First-principles data

Q: What does PBE give for Au7In3 (C2)?
A: The mean distance from the Au site to its 12 nearest neighbours is 3.021 Å.

Q: What does PBE give for Ag2AuSn (Pm)?
A: The mean distance from the Au site to its 12 nearest neighbours is 3.020 Å.

Task: estimate the PBE result for Au3Fe (C2/m).
Answer: mean distance from the Au site to its 12 nearest neighbours 2.878 Å